DFT results

1. a-InGaZnO$_{4}$, O atom (bonded to 3 In and 1 Zn; to 3 In without the defect; 3.97 Å from the defect) at interstitial H (charge +1; as a hydroxyl; nearest metals Ga at 2.4 Å, Zn at 2.4 Å, Zn at 2.5 Å, Zn at 2.8 Å and Ga at 2.9 Å): r2SCAN meta-GGA (remark: not checked against measurements; a learned potential made the glass; without the cell's charged background, about 0.2 eV higher per unit of positive charge; with the core hole its sign may differ) initial-state O 1s binding-energy shift (relative to its element's mean in the defect-free film) -0.07 eV, initial-state O 1s binding-energy shift (relative to the same atom without the defect) 0.21 eV
2. amorphous phase of In-Ga-Zn-O with 2:1:1 cation stoichiometry, O atom (bonded to 2 In and 1 Ga; to 2 In, 1 Ga and 1 Zn without the defect; 2.84 Å from the defect) at an O vacancy holding one H (charge +1; as H on metal; the missing O was bonded to 2 In, 1 Ga and 1 Zn; nearest metals In at 2.1 Å, Zn at 2.2 Å, In at 2.2 Å, Ga at 2.5 Å and Zn at 3.0 Å): r2SCAN meta-GGA (remark: not checked against measurements; a learned potential made the glass; without the cell's charged background, about 0.2 eV higher per unit of positive charge; with the core hole its sign may differ) initial-state O 1s binding-energy shift (relative to its element's mean in the defect-free film) 0.11 eV, initial-state O 1s binding-energy shift (relative to the same atom without the defect) -0.03 eV